First-principles data

PBEsol predicts that Al3SbAs2 (I-4m2) (remark: doubtful) has a m_e* of 0.33 m₀.
r²SCAN gives RuMg (P-6m2) (remark: without LO-TO splitting) a highest optical phonon frequency at Γ of 326 cm^-1.